HfO2 (amorphous, 6.7 surface OH per nm²), Sn atom (bonded to 4 N, and to O of the surface) of intact adsorbed Sn(NMe2)4, surface coverage 0.84 nm⁻²
functional: r²SCAN ΔSCF on r²SCAN+rVV10 geometries
remark: not checked against measurements; one small patch, and a learned potential made the glass; at best metastable, as a reacted form is lower; a bond of the surface opens
core-level Sn 3d5/2 binding-energy shift (relative to Sn bonded to 4 N in gaseous Sn(NMe2)4): -0.41 eV
initial-state part of the Sn 3d5/2 shift (relative to Sn bonded to 4 N in gaseous Sn(NMe2)4): 0.42 eV
final-state (screening) part of the Sn 3d5/2 shift (relative to Sn bonded to 4 N in gaseous Sn(NMe2)4): -0.83 eV